First-principles data

Crystal & Symmetry & System & Functional & Remark & Result \\
\hline
ZnSiO3 & No. 160 & point defect N_O (site 1 of 3), 4.76% N substitution & DFT-PBEsol & - & total magnetic moment per cell 0.999 μB; largest local spin magnetic moment μ_spin 0.462 μB \\
MgO & - & point defect As_Mg, site fraction 1/27 & AM05 & - & total magnetic moment per cell 1 μB; largest local spin magnetic moment μ_spin 0.436 μB \\
NaLiSiH6 & P312 & neutral H vacancy, 72-atom cell & DFT-PBEsol & - & total magnetic moment per cell 0.926 μB; largest local spin magnetic moment μ_spin 0.043 μB \\
Mg4SeTe3 & No. 160 & point defect As_Se, site fraction 1/4 & mBEEF & - & total magnetic moment per cell 1 μB; largest local spin magnetic moment μ_spin 0.304 μB \\
ZnSe & - & point defect Ge_Se, site fraction 1/16 & DFT-PBEsol & doubtful: the moment doesn't fit the electron count, so bands are partly filled on this k-mesh & total magnetic moment per cell 0.889 μB; largest local spin magnetic moment μ_spin 0.187 μB \\
LaScO3 & No. 187 & neutral point defect Va_La, 45-site supercell & DFT (r2SCAN) & - & total magnetic moment per cell 3 μB; largest local spin magnetic moment μ_spin 0.146 μB \\
wolframite-type NiMoO4 & P2/c & Sb substituting for Ni, 1 in 4 & TASK & - & total magnetic moment per cell 4.999 μB; largest local spin magnetic moment μ_spin 1.620 μB \\
Li2O & No. 225 & point defect Sn_Li, 3.12% Sn substitution & DFT (LDA) & doubtful & total magnetic moment per cell 0.405 μB; largest local spin magnetic moment μ_spin 0.121 μB \\
Li2PtH6 & No. 225 & point defect Ga_Pt, site fraction 1/8 & DFT (r2SCAN) & - & total magnetic moment per cell 1 μB; largest local spin magnetic moment μ_spin 0.117 μB \\
MgAgAs-type TiPtGe & - & point defect Y_Ti, site fraction 1/8 & DFT (LDA) & doubtful & total magnetic moment per cell 0.004 μB; largest local spin magnetic moment μ_spin 0.001 μB \\
InGaZnO4 & No. 160 & point defect Nb_Zn, site fraction 1/4 & DFT (r2SCAN) & doubtful: the moment doesn't fit the electron count, so bands are partly filled on this k-mesh & total magnetic moment per cell 1.905 μB; largest local spin magnetic moment μ_spin 1.065 μB \\
In2AlN3 & No. 156 & neutral point defect Va_N (site 2 of 6), 36-site supercell & DFT (r2SCAN) & doubtful: the moment doesn't fit the electron count, so bands are partly filled on this k-mesh & total magnetic moment per cell 0.874 μB; largest local spin magnetic moment μ_spin 0.064 μB \\
Ag2SiS3 & No. 36 & point defect Fe_Si, site fraction 1/6 & DFT (LDA) & doubtful: the moment doesn't fit the electron count, so bands are partly filled on this k-mesh & total magnetic moment per cell 4.334 μB; largest local spin magnetic moment μ_spin 3.336 μB \\
CsZn2BO3Cl2 & No. 155 & point defect N_O, site fraction 1/12 & r2SCAN+D3(BJ) & - & total magnetic moment per cell 1 μB; largest local spin magnetic moment μ_spin 0.505 μB \\
CuCoNiO4 & Imma & neutral Co vacancy, 28-atom cell & DFT-PBEsol & doubtful & total magnetic moment per cell 2.962 μB \\
Rb2Ag2HfS4 & No. 21 & point defect Sr_Rb, site fraction 1/8 & HISS & doubtful & total magnetic moment per cell 0.500 μB; largest local spin magnetic moment μ_spin 0.048 μB \\
Y3TaO7 & No. 2 & point defect Cl_O (site 1 of 7), site fraction 1/28 & BEEF-vdW & - & total magnetic moment per cell 1 μB; largest local spin magnetic moment μ_spin 0.576 μB \\
Cd5ZnSTe5 & No. 25 & neutral point defect Cd_i, 24-site supercell & DFT (LDA) & doubtful & total magnetic moment per cell 0.110 μB; largest local spin magnetic moment μ_spin 0.049 μB \\
Cd3HgTe4 & No. 121 & point defect Bi_Te, site fraction 1/16 & optPBE-vdW & doubtful & total magnetic moment per cell 0.296 μB; largest local spin magnetic moment μ_spin 0.069 μB \\
MgInBr3 & No. 62 & point defect Te_Br (1-fold site), 8.33% Te substitution & PBE0 & doubtful & total magnetic moment per cell 0.333 μB; largest local spin magnetic moment μ_spin 0.219 μB \\
Li4NCl & C2/m & Pb substituting for Li (6-fold site), under -1.5% of biaxial strain in the (10-10) plane (on the ordered crystal's own axes), 1 in 16 & PBEsol+D3(BJ) & - & total magnetic moment per cell 1 μB; largest local spin magnetic moment μ_spin 0.115 μB \\
Cs2PtH4 & No. 136 & neutral point defect Va_H (site 2 of 2), 28-site supercell & DFT (r2SCAN) & - & total magnetic moment per cell 1 μB; largest local spin magnetic moment μ_spin 0.297 μB \\
rutile SnO2 & P42/mnm & Na substituting for Sn, 12.5% Na & DFT (r2SCAN) & doubtful & total magnetic moment per cell 3 μB; largest local spin magnetic moment μ_spin 0.514 μB \\
BaZrAs2O8 & No. 12 & point defect Y_Ba, site fraction 1/4 & hybrid DFT (HSE06) & doubtful & total magnetic moment per cell 0.249 μB; largest local spin magnetic moment μ_spin 0.105 μB \\
NiAl2O4 & No. 141 & point defect Pt_Al, site fraction 1/8 & HSE12s & - & total magnetic moment per cell 7 μB; largest local spin magnetic moment μ_spin 1.782 μB \\
4H-SnS2 & P63mc & Cd substituting for Sn, 1 in 18 & DFT (LDA) & doubtful: the moment doesn't fit the electron count, so bands are partly filled on this k-mesh & total magnetic moment per cell 1.694 μB; largest local spin magnetic moment μ_spin 0.198 μB \\
BaYAgSSe2 & No. 63 & neutral point defect Y_Ag, 36-site supercell & DFT (r2SCAN) & doubtful: the moment doesn't fit the electron count, so bands are partly filled on this k-mesh & total magnetic moment per cell 1.25 μB; largest local spin magnetic moment μ_spin 0.245 μB \\
CsAgBr2Cl & No. 139 & neutral point defect Va_Cl, 30-site supercell & DFT (r2SCAN) & doubtful & total magnetic moment per cell 0.496 μB; largest local spin magnetic moment μ_spin 0.080 μB \\
InHS & No. 2 & neutral point defect Va_H, 24-site supercell & r2SCAN+D3(BJ) & - & total magnetic moment per cell 1 μB \\
Ge2Bi2Te5 & No. 160 & point defect In_Ge (site 2 of 2), site fraction 1/8 & r2SCAN+rVV10 & - & total magnetic moment per cell 0.917 μB; largest local spin magnetic moment μ_spin 0.106 μB \\
Be2La2O5 & C2/c & Br substituting for O (site 3 of 4), 1 in 20 & DFT-PBEsol & - & total magnetic moment per cell 1 μB; largest local spin magnetic moment μ_spin 0.144 μB \\
La4Zr3O12 & R-3 & Cl substituting for O (4-fold site), 1 in 24 & r2SCAN+D3(BJ)-ATM & - & total magnetic moment per cell 0.999 μB; largest local spin magnetic moment μ_spin 0.134 μB \\